Calculated properties

When the initial uptake of (2,4-dimethylpentadienyl)(ethylcyclopentadienyl)ruthenium after the inhibitor acetylacetone (enol) (100 Pa; a full layer wherever it stays) on bare TiN(100) surface relative to an amorphous Si$_3$N$_4$ surface with NH$_2$ and NH densities of 4.3 and 4.3 nm⁻² (at 10 Pa precursor) is calculated with transition-state theory on rev-vdW-DF2//r2SCAN+rVV10 (no better than guessing on published processes) (remark: this method missed its lab check on sticking probabilities; first steps on ideal surfaces, not a film's selectivity; one patch of a glass that a learned potential made; the limits are for a further step that takes 1 s or no time; the slab has a lower form; this approach missed its lab check on selectivity; uptake on Si3N4 may be too low; uptake on TiN(100) is rough), the lower bound on log₁₀(r_TiN(100)/r_Si$_3$N$_4$) at 150 °C is -57.1 and the upper limit of the common logarithm of the ratio of the uptake rate on the (100) surface of TiN to that on Si$_3$N$_4$ at 150 °C is -49.8.